Computed values

transition-state theory with Eckart tunneling on PW6B95-D3(BJ)//ωB97X-D3(BJ) gives the gas-phase protolysis MoH(NH2)Cp2 + NH3 → Mo(NH2)2Cp2 + H2 (remark: the same calculation in ωB97M-V missed its lab check on rates) a decadic logarithm of the reaction rate constant in cm³ per molecule per second at 100 °C in the high-pressure limit of -40.2, a decadic logarithm of the reaction rate constant in cm³ per molecule per second at 200 °C in the high-pressure limit of -34.6, a decadic logarithm of the reaction rate constant in cm³ per molecule per second at 300 °C in the high-pressure limit of -30.8 and a decadic logarithm of the reaction rate constant in cm³ per molecule per second at 400 °C in the high-pressure limit of -28.2.